DFT results

Compound & Space group & Functional & Reflectivity for light of wavelength 450 nm [%] & Reflectivity for light of wavelength 550 nm [%] & Reflectivity for light of wavelength 633 nm [%] & Reflectivity for light of wavelength 650 nm [%] \\
\hline
AlFe$_2$B$_2$ MAB phase & - & DFT-r2SCAN & 45 & 45 & 45 & 46 \\
La$_4$ON$_3$ & Cmmm & DFT-r2SCAN & 19 & 16 & 13 & 12 \\
AlZn$_6$Ag$_5$ & C2/m & DFT-r2SCAN & 76 & 76 & 76 & 77 \\
PdRh$_3$Ge$_4$ & Pm & DFT-r2SCAN & 50 & 52 & 50 & 50 \\
Zn$_2$Cu$_2$Ca & I4/mmm & DFT-r2SCAN & 70 & 84 & 86 & 85 \\
MnTi$_2$Ge$_2$ & P4/mbm & DFT-r2SCAN & 46 & 49 & 50 & 50 \\
GaCu & C2/m & DFT-r2SCAN & 72 & 69 & 66 & 66 \\
La6AuSe5 & C2/m & r2SCAN+rVV10 & 22 & 19 & 45 & 48 \\
Rh$_6$ZrY$_5$ & Immm & DFT-r2SCAN & 33 & 41 & 51 & 54 \\
Rh$_2$NiYSi$_2$ & Imma & DFT-r2SCAN & 44 & 48 & 54 & 55 \\
Pt$_2$RhNb & P4/mmm & DFT-r2SCAN & 62 & 61 & 62 & 63 \\
Ir$_2$Y$_3$Si$_2$ & Cmcm & DFT-r2SCAN & 45 & 46 & 50 & 50 \\
Ni$_4$TaTi & P4/mmm & DFT-r2SCAN & 63 & 52 & 47 & 46 \\
Mn$_6$Mg$_4$CsO$_{15}$ & Im$\bar{3}$m & r2SCAN+U & 16 & 10 & 8 & 7 \\
Ir$_6$Zr$_5$Sc & C2/m & DFT-r2SCAN & 45 & 54 & 57 & 58 \\
CrInSeF$_2$ & P4/mmm & DFT-r2SCAN & 15 & 35 & 52 & 55 \\
Co$_3$TaB$_2$ & P6/mmm & DFT-r2SCAN & 53 & 56 & 59 & 60 \\
Y$_8$As$_3$PTe$_3$ & R$\bar{3}$m & r2SCAN+rVV10 & 31 & 22 & 26 & 26 \\
Pt5In3 & Cmmm & DFT-r2SCAN & 55 & 60 & 57 & 57 \\
Ta2Pd8Ga & Immm & DFT-r2SCAN & 58 & 56 & 55 & 55 \\
Zr$_6$CN & P$\bar{3}$1c & DFT-r2SCAN & 47 & 55 & 53 & 52 \\
Sb$_8$Te$_9$ & R$\bar{3}$m & r2SCAN+rVV10 & 75 & 71 & 71 & 70 \\
AgGaSn3 & C2/m & DFT-r2SCAN & 72 & 69 & 70 & 71 \\
InZnAg$_2$ & P4/mmm & DFT-r2SCAN & 81 & 81 & 79 & 79 \\
ScB$_2$C$_2$ & Pbam & DFT-r2SCAN & 25 & 25 & 33 & 35 \\
Al$_3$Ga$_4$ & C2/m & DFT-r2SCAN & 90 & 90 & 90 & 89 \\
In9Ga2Sn & P4/mmm & DFT-r2SCAN & 89 & 89 & 89 & 89 \\
Ga$_2$Ru$_3$W & P4/mmm & DFT-r2SCAN & 54 & 52 & 53 & 52 \\
CaSc2Ga4 & Immm & DFT-r2SCAN & 42 & 43 & 51 & 52 \\
Ga$_7$Ir$_4$La$_3$ & C2/m & DFT-r2SCAN & 50 & 55 & 56 & 56 \\
ScZrSe2 & Imm2 & DFT-r2SCAN & 32 & 39 & 42 & 42 \\
Sr5Ca2Sn3N2 & Cmmm & DFT-r2SCAN & 39 & 40 & 37 & 37 \\